Simulation summary

Crystal  Symmetry  Case  Functional  Remark  Phonon frequency at 50% thermal conductivity accumulation [THz]  MFP below which phonons contribute 50% of the lattice thermal conductivity [nm]
wurtzite indium nitride  P63mc  Y dopant on an In site (YIn), charge state 0, defect concentration 1×10²⁰ cm⁻³, T = 300 K, within the RTA  HSE06 (partly with r2SCAN force constants) + T-matrix and Boltzmann transport  the same calculation in r2SCAN missed its lab check  2.2  220
zinc-blende ZnSe  F-43m  P dopant on a Se site (PSe), -1 charge state, 1 × 10²⁰ defects per cm³, at 300 K within the relaxation time approximation, excluding scattering by free carriers  HSE06 (partly with r2SCAN force constants) + T-matrix and Boltzmann transport  the same calculation in r2SCAN missed its lab check on dopants that give free carriers; the defect's scattering is probably a little low  1.4  110